We ran r²SCAN on an In-on-Li substitution (InLi) in LiLa2FeO6 (space group No. 148) (1 in every 4 substituted) (remark: not the ground state; doubtful) and found that its net spin magnetisation per cell is 12 μ_B and its highest spin moment of any atom is 2.768 μ_B.
We ran EV93 on a neutral vacancy on the Cs sublattice (VCs) (site 2 of 2) in ordered CsNa1.5Li0.5As (space group No. 6) (32-atom simulation cell) (remark: doubtful) and found that its net spin magnetisation per cell is 0.495 μ_B and its highest spin moment of any atom is 0.062 μ_B.
When a neutral Cs vacancy in Cs2PbCl2At2 (space group I4/mmm) (35-atom cell) is calculated with LDA (remark: doubtful), the net spin magnetisation per cell is 0.000 μ_B and the highest spin moment of any atom is 0.000 μ_B.
When Be6Cd2Zn4Te11Br (space group No. 8) (close dopant pair) is calculated with r²SCAN (remark: doubtful), the net spin magnetisation per cell is 0.222 μ_B, the highest spin moment of any atom is 0.049 μ_B and the pair interaction energy (negative = attractive) is -0.858 eV.